compound, space group, system, functional, remark, result
zinc-blende SiC, -, "Mg(Si), 3C polytype, charge +1, spin 3/2, about Td symmetry, nucleus: Si with 4 C at 1.88 to 1.89 Å, 3.42 Å from the atom with the most spin, mean of 12 alike", HSE06, -, net spin within the atom's Voronoi cell -0.002 electrons; atomic p spin population ρp (PAW sphere) -0.001 electrons; Nd↑ − Nd↓ in the atom's PAW sphere 0.001 electrons
monoclinic ZrO2, -, "F(O)-Ca(Zr) complex, charge 0, spin 1/2, on the O site with 3 Zr at a mean 2.09 Å, about C1 symmetry, nucleus: Ca with 1 F at 2.23 Å and 6 O at 2.26 to 2.40 Å, part of the defect, 2.36 Å from the atom with the most spin", DD-PBE0 on HSE06 geometries, this charge is never the stable one, net spin within the atom's Voronoi cell 0.015 electrons
zinc-blende InP, "F-43m, No. 216", "H(i), charge 0, spin 1/2, about C3v symmetry, nucleus: In with 4 P at 2.54 to 2.57 Å and 1 H at 2.77 Å, 4.22 Å from the atom with the most spin, mean of 3 alike", r2SCAN on HSE06 geometries, this charge is never the stable one, net spin within the atom's Voronoi cell 0.017 electrons
monoclinic HfO2, "P2_1/c, No. 14", "Hg(Hf), charge -3, spin 1/2, about C1 symmetry, nucleus: Hf with 7 O at 2.06 to 2.21 Å, 3.89 Å from the atom with the most spin", PBEsol on HSE06 geometries, this charge is never the stable one, net spin within the atom's Voronoi cell 0.013 electrons
diamond cubic Si, -, "Li(i)-V(Si) complex, charge +1, spin 1, about C3v symmetry, nucleus: Si with 4 Si at 2.35 to 2.36 Å, 3.69 Å from the atom with the most spin, mean of 6 alike", HSE06, -, net spin within the atom's Voronoi cell 0.033 electrons; s-orbital spin population in the atom's PAW sphere 0.002 electrons; atomic p spin population ρp (PAW sphere) 0.013 electrons; Nd↑ − Nd↓ in the atom's PAW sphere 0.001 electrons
β-Si3N4, -, "Se(N), charge +2, spin 1/2, on the N site with 3 Si at a mean 1.73 Å, about C3h symmetry, nucleus: Se with 3 Si at 2.25 Å, part of the defect and with the most spin", DD-PBE0 on HSE06 geometries, -, net spin within the atom's Voronoi cell 0.533 electrons
cubic Y2O3, Ia-3, "Co on Y's site, charge +2, spin 3, on the Y site with 6 O at a mean 2.28 Å, about C1 symmetry, nucleus: Co with 4 O at 1.83 to 1.85 Å, part of the defect and with the most spin", r2SCAN on HSE06 geometries, "a lower, rearranged state exists", net spin within the atom's Voronoi cell 3.203 electrons
rutile SnO2, P42/mnm, "In on Sn's site, charge +1, spin 1, about C2v symmetry, nucleus: Sn with 6 O at 2.01 to 2.18 Å, 2.18 Å from the atom with the most spin, mean of 2 alike", DD-PBE0 on HSE06 geometries, -, net spin within the atom's Voronoi cell -0.006 electrons